rev-vdW-DF2 run on AbA/CaC/AcA/CaC-stacked 4-layer MoS2, sites labeled bottom to top, uppercase for anions and lowercase for cations (remark: not checked against measurements; this method probably binds layers somewhat too strongly) finished: binding energy per interface between layers = 22.73 meV Å⁻²